rev-vdW-DF2 run on reaction Ni(CH2CHCH)(Cp)* → Ni(Cp)* + CH2CHCH* on Al-terminated NiAl(100) (remark: an earlier saddle may be higher) finished: Ni-C distance in the transition state (breaking bond) = 2.61 Å, magnitude of the transition state's imaginary frequency (rigid slab) = 208 cm-1, net Bader charge on the adsorbate in the transition state = -4.33 e, zero-point correction to the forward barrier = -0.07 eV